Compound, Symmetry, Method, Result
Co₂AgCu₃Al₂, R3m, DFT-PBEsol, ΔEf -0.07 eV/atom
CsCaBiBr₆, P3̄1c, DFT-HSE06, energy relative to the P312 ordering -0.075 meV/atom